Calculated properties

Crystal & Symmetry & Functional & Computed band-gap energy [eV] \\
\hline
SO3I2Cl & P-1, triclinic & HSE06+D3 & 1.4 \\
monoamminelithium chloride & P21, monoclinic & DD-r²SCANH & 8.9 \\